- Si0.5Ge0.5(100) with OH on the Si end and H on the Ge end of every dimer, alternating sides along the dimer row, reaction O-H* + ZnEt2 → O-ZnEt* + C2H6 (first ligand exchange), surface supercell of 1.22 nm²: RPBE//r²SCAN+rVV10 (remark: not checked against measurements; one random arrangement of the alloy) adsorption energy before reaction (negative if bound) 0.33 eV, reaction energy (from the separated reactants to the separated products) -0.98 eV, reaction energy (from the separated reactants to the adsorbed products, before desorption) -0.82 eV, desorption energy of the gaseous product -0.16 eV
- clean GaAs(001) with the c(4×4)β reconstruction, neutral Se atom on As's site, surface supercell of 1.28 nm²: r²SCAN+rVV10 (remark: this method missed its lab check; may include the trapping of the dopant's carrier; the dopant has lost some of that site's bonds) segregation energy from the eighth atomic layer to the second atomic layer (a fourfold site next to two anions) (negative if favourable) -0.29 eV, segregation energy from the eighth atomic layer to the second atomic layer (a threefold site next to one anion) (negative if favourable) -0.86 eV
- hydroxyl-covered anatase TiO2(001) with a terminal OH density of 4.7 × 10¹⁴ cm⁻², surface O atom (bonded to Ti; accepting an H bond from N, accepting 2 H bonds from O; 0.2 Å below the adsorbate-free surface's top heavy atom) beside reacted SiMe3(NEt2) (turned into C7H20NSi (with H from the slab, with no bond to the surface)), surface coverage 0.78 nm⁻²: r²SCAN ΔSCF on r²SCAN+rVV10 geometries (remark: its lab check passed, but had no case like this; the real surface's full reconstruction is left out; other products may be lower) core-level O 1s binding energy (from the vacuum level of the adsorbate-free surface, calibrated to one measured line) 535.30 eV, core-level O 1s binding-energy shift (relative to the substrate's own line) -0.35 eV, initial-state part of the O 1s shift (relative to the substrate's own line) -0.62 eV, final-state (screening) part of the O 1s shift (relative to the substrate's own line) 0.27 eV
- amorphous InGaZnO4 (cooled at 3 K/ps), O atom (bonded to 2 In and 1 Ga; 2.50 Å from the defect) at an O vacancy holding one H (charge -1; as H on metal; the missing O was bonded to 2 In and 2 Zn; nearest metals In at 1.7 Å, Zn at 1.9 Å, In at 2.1 Å, Zn at 2.4 Å and Ga at 3.4 Å): r2SCAN (remark: not checked against measurements; a learned potential made the glass; it may ionize in a larger cell; metals trap two of the electrons, and in HSE06 such forms are almost never as stable as charge +1; without the cell's charged background, about 0.2 eV higher per unit of positive charge; with the core hole its sign may differ) initial-state O 1s binding-energy shift (relative to its element's mean in the defect-free film) -0.32 eV, initial-state O 1s binding-energy shift (relative to the same atom without the defect) -0.10 eV
- HfO2 in Pca21, N on O's site next to interstitial H, charge +1, spin 1/2, on the O site with 3 Hf at a mean 2.10 Å, about C1 symmetry, nucleus: O with 4 Hf at 2.12 to 2.31 Å, 2.56 Å from the atom with the most spin: r²SCAN on HSE06 geometries (remark: this charge is never the stable one; the electron may be partly the host's own; in a test radical the isotropic part was over 25% off the all-electron value) isotropic ¹⁷O hyperfine coupling a -9.29 MHz, axial ¹⁷O hyperfine coupling b (A∥ = a + 2b) -5.75 MHz
- tetragonal ruthenia in P42/mnm, B_i diffusion, at the highest-energy transition state for diffusion along [001], B coordinated by 4 O: r2SCAN (remark: run without spin, though r2SCAN would give the crystal moments; rough, from a coarse k-mesh) relaxation volume 8.8 Å³
- the reaction Hf(NH2)F3* → Hf(NH2)F2* + F* on Hf/N-terminated HfN(100): rev-vdW-DF2 (remark: this method missed its lab check) activation barrier from the adsorbed reactant 1.31 eV
- cubic yttrium sesquioxide in Ia-3, H interstitial neighboring Al incorporated on the Y sublattice (H_i–Al_Y), charge +2, spin 1/2, on the Y site with 6 O at a mean 2.28 Å, about C1 symmetry, nucleus: O with 4 Y at 2.23 to 2.38 Å, 2.75 Å from the atom with the most spin: r²SCAN on HSE06 geometries net spin on the atom (in its Voronoi cell) 0.102 electrons
- H–P bond cleavage in adsorbed PH, leaving H* and P*, on Mo5Si3(110) with Si termination: RPBE//rev-vdW-DF2 (remark: not checked against measurements) reaction energy (each species adsorbed separately) -0.64 eV
- W in Im-3m, randomly placed Ag atoms on W sites, 3.0 per 100 lattice sites: r²SCAN on PBEsol geometries rough share of the projected density of states at the Fermi level (on W) 98 %, rough share of the projected density of states at the Fermi level (on Ag) 2 %
- an isolated pair of neutral Ta and Pb atoms, lowest electronic state found, head-on collision, by centre-of-mass energy: scalar-relativistic MP2 (remark: not checked against measurements; lacks spin-orbit coupling, which matters here) distance of closest approach (at 1 eV) 2.054 Å, distance of closest approach (at 3 eV) 1.982 Å, distance of closest approach (at 10 eV) 1.805 Å, distance of closest approach (at 100 eV) 1.285 Å
- amorphous In-Ga-O with In:Ga = 2:1, O atom (bonded to 2 In and 1 Ga; 2.08 Å from the defect) at interstitial H (charge -1; as a hydroxyl; nearest metals In at 2.8 Å, In at 2.8 Å, In at 3.0 Å, In at 3.0 Å and In at 3.2 Å): r2SCAN (remark: not checked against measurements; a learned potential made the glass; metals trap two of the electrons, and in HSE06 such forms are almost never as stable as charge +1; includes a lasting rearrangement of the glass; without the cell's charged background, about 0.2 eV higher per unit of positive charge; with the core hole its sign may differ) initial-state O 1s binding-energy shift (relative to its element's mean in the defect-free film) -0.15 eV, initial-state O 1s binding-energy shift (relative to the same atom without the defect) -0.09 eV
- amorphous oxide with a metal composition of In:Ga:Zn = 2:1:1, O atom (neighbours In at 2.08 Å (which has 5 O), In at 2.10 Å (4 O), In at 2.27 Å (4 O), In at 2.30 Å (5 O); 2.69 Å from the defect) at an O vacancy (charge 0; the missing O was bonded to 3 In and 1 Zn; nearest metals Zn at 1.5 Å, In at 2.1 Å, In at 2.1 Å, In at 2.6 Å and In at 3.5 Å): LAK on r²SCAN geometries (remark: such values missed their lab check; a learned potential made the glass; it may ionize in a larger cell; the sign means little, as η is near 1) quadrupole coupling C_Q of ¹⁷O -2.05 MHz, field-gradient asymmetry η 0.90
- reaction Al(CH3CH(CH2)CH3)2(iPr-amd)* → Al(CH3CH(CH2)CH3)2* + iPr-amd* on Al-terminated NiAl(100), iPr-amd: N,N'-diisopropylacetamidinate: rev-vdW-DF2 (remark: this method puts whole depositions too far uphill) reaction energy (each species adsorbed separately) -0.92 eV
- α-cristobalite SiO2(101) slab bearing 4.9 single silanols (≡Si-OH) per square nanometer of surface, band of the O-H stretch of hydrogen-bonded OH bonded to Hf and Si (one mode per cell) at the reacting site after the step O-HfCl3* + H2 → O-HfHCl2* + HCl (earlier: HfCl4 binds at O-H and loses Cl as HCl), simulation cell of 1.6 nm²: PBEsol (remark: not checked against measurements; the product may have lower forms; rough, from few k-points) infrared intensity (per cell, summed over both in-plane directions) 770 km/mol
- cubic ruthenium monosilicide in Pm-3m, vacancy-mediated migration of Os, from substitutional Os on the Si sublattice plus an Si vacancy, the most stable pair having Os on an Ru site: optB86b-vdW on r²SCAN geometries (remark: not checked against measurements; may not be converged with the cell's size; the host rearranges differently round the pair and the lone vacancy) solute-vacancy binding energy (positive if they attract) 0.66 eV
- the aqueous equilibrium [Sc(SO4)(H2O)5]⁺ + SO4²⁻ ⇌ [Sc(SO4)2(H2O)4]⁻ + H2O, ligand, in any protonation state: sulfate: ωB97M-V/SMD//B3LYP-D4 with no outer waters (remark: this method missed its lab check; the method's mean absolute error on like measurements is 9.3 log units) log10 of the binding constant at 25 °C 11.5, standard Gibbs energy of reaction at 25 °C -65.5 kJ/mol
- bare RuAl (110) substrate, surface Al atom (bonded to 6 Ru and 3 Al, and to C of the adsorbate; 0.1 Å below the adsorbate-free surface's top heavy atom) beside intact adsorbed phenol, surface coverage 1.00 nm⁻²: RPBE ΔSCF on r²SCAN+rVV10 geometries (remark: its lab check passed, but had no case like this) core-level Al 2p3/2 binding-energy shift (relative to the substrate's own line) 0.46 eV
- a rearranged form of bare β-Si3N4(0001), after adsorbing 2.7 HF per nm², 1.50 nm² cell: r²SCAN+rVV10 (remark: a rebuilt layer, which a real surface needn't reach) number of broken back bonds in the cell 2
- rutile GeO2 in P42/mnm, interstitial K: r²SCAN with HSE06 band edges (remark: a lower state may be missing) highest stable charge 1 e, lowest stable charge 0.00 e
- CH3C(CH3)NCHCH adsorbed on Al-terminated Ni2Al3(10-11): rev-vdW-DF2 shortest bond from adsorbate C to surface Al 2.08 Å, shortest bond from adsorbate N to surface Al 1.89 Å, longest C-C bond length within the adsorbate 1.53 Å, longest C-N bond length within the adsorbate 1.50 Å
- SiH3SiH2SiH2–H bond-breaking step Si3H8* → SiH3SiH2SiH2* + H* on Si-terminated t-WSi2(112) with 9.6 CO nm⁻² preadsorbed, A = 1.24 nm²: harmonic transition-state theory on optB88-vdW//rev-vdW-DF2 (remark: the same calculation in rev-vdW-DF2 missed its lab check on clean surfaces' barriers; the layer has a lower arrangement that the search missed; the surface itself rearranges; counts from the reactant's rearranged layer; the top may be too high, as its layer is in a higher form than the reactant's; the search may have missed a lower arrangement of the layer; may include a further rebuilding of the surface; the layer is metastable; only an estimate, as no saddle converged) log10 of the reaction probability per collision from the gas (300 °C, if the layer doesn't block it) -12.5
- surface reaction Mo(C6H6)2(ads) → Mo(C6H6)(ads) + C6H6(ads) on CO-covered Mo(321) (6.6 CO per nm²), A = 1.67 nm²: harmonic transition-state theory on optB88-vdW//rev-vdW-DF2 (remark: the same calculation in rev-vdW-DF2 missed its lab check on clean surfaces' barriers; a bond is so stretched that an adsorbate may be little more than its pieces; the saddle has no imaginary mode on a rigid slab; a lower path may have been missed; may be too fast, as any rise to the separated fragments isn't counted) log10 of the forward rate constant in s⁻¹ (200 °C) 6.1, log10 of the forward rate constant in s⁻¹ (300 °C) 7.3, log10 of the forward rate constant in s⁻¹ (400 °C) 8.1
- bilayer GaSe-structure In2SeTe in AbbA BaaB stacking with Se faces meeting at the interface (Te-In-In-Se below, Se-In-In-Te above), stacking written from the bottom layer up, anion sites capitalized: LDA (remark: not checked against measurements) valence band maximum relative to the vacuum above -5.399 eV, conduction band minimum relative to the vacuum above -4.476 eV
- amorphous In-Ga oxide (In:Ga = 1:1), O atom (bonded to 1 In and 2 Ga; 3.39 Å from the defect) at an O vacancy (charge +2; the missing O was bonded to 2 In and 1 Ga; nearest metals In at 2.3 Å, In at 2.4 Å, Ga at 3.3 Å, In at 3.4 Å and In at 3.6 Å): LAK on r²SCAN geometries (remark: such values missed their lab check; a learned potential made the glass) quadrupole coupling C_Q of ¹⁷O 5.93 MHz
- O vacancy near the o-HfO2(100)/a-SiO2 interface, site in the amorphous SiO2 film, 3.0 Å off interface 1, CN = 2 (Si): HISS (remark: one site in one model; the same calculation in HSE06 missed its lab check) effective correlation energy U (charge +1) -0.96 eV
- rhombohedral lanthanum aluminium oxide in R-3c, B incorporated on the La sublattice (B_La): HSE06 distance from the B atom to its nearest neighbour, O (charge +1) 1.37 Å, displacement of the B atom from the lattice site (charge +1) 1.57 Å, distance from the B atom to its nearest neighbour, O (charge 0) 1.37 Å, displacement of the B atom from the lattice site (charge 0) 1.56 Å, distance from the B atom to its nearest neighbour, O (charge -2) 1.33 Å, displacement of the B atom from the lattice site (charge -2) 0.78 Å
- hexagonal titanium in P63/mmc, densely packed steps that alternate between A and B on the (0001) facet, no reconstruction, monolayer-high: RPBE on rescaled PBEsol geometries (remark: the same calculation in r2SCAN+rVV10 missed its lab check) step formation energy per length (extrapolated to an isolated step from terraces 5.0 to 13.8 Å wide) 64.9 meV/Å
- Ti(C6H6)2 adsorbed on Si-terminated C54-TiSi2(111) precovered with 13.2 H per nm², 1.82 nm² cell: optB88-vdW//rev-vdW-DF2 (remark: the same calculation in rev-vdW-DF2 missed its lab check on clean surfaces; the surface itself rearranges; the layer rearranges into a lower form than its reference; the layer has a lower arrangement that the search missed; the search may have missed a lower arrangement of the layer; may include a further rebuilding of the surface; it binds differently on the clean surface) change in adsorption energy from the clean surface (positive if weaker) 0.22 eV
- dissociation of adsorbed Ru(CH2CHCHCH2)(CO)3 into adsorbed Ru(CH2CHCHCH)(CO)3 and H on CO-precovered Ru(0001) (7.5 CO per nm²), A = 1.59 nm²: harmonic transition-state theory on RPBE//rev-vdW-DF2 (remark: may be too fast, as any rise to the separated fragments isn't counted; the reactant is unbound in this method, so this means little) log10 of the forward rate constant in s⁻¹ (200 °C) 0.7, log10 of the forward rate constant in s⁻¹ (300 °C) 3.0, log10 of the forward rate constant in s⁻¹ (400 °C) 4.6
- reaction [Ba(C2H4NO2)(H2O)8]⁺ ⇌ [Ba(C2H4NO2)(OH)(H2O)6] + H2O + H⁺ in aqueous solution, ligand, in any protonation state: glycinate: LC-ωPBE-D3(BJ)/SMD//B3LYP-D4 with no outer waters and a literature proton hydration energy (remark: the same calculation in ωB97M-V/SMD missed its lab check; the method's mean absolute error on like measurements is 4.1 log units) pKa at 25 °C 18.7
- bare (111)-oriented rhodium surface, surface Rh atom (bonded to H and 9 Rh, and to Al of the adsorbate; 0.1 Å above the adsorbate-free surface's top heavy atom; one of 3 alike) beside intact adsorbed AlH3(NMe3), surface coverage 1.01 nm⁻²: r²SCAN+rVV10 (remark: partly dissociated, with a bond stretched by over 18%) bond length Rh-H 1.62 Å, shortest bond length Rh-Rh 2.61 Å, longest bond length Rh-Rh 2.87 Å, bond length Rh-Al (to the adsorbate) 2.35 Å